[the study of adsorption in HSE06 (starting from r2SCAN's structures)] (0001) YHfPd6 surface (P6_3/mmc): hybrid-DFT (HSE06) adsorption energy for *O = -0.07 eV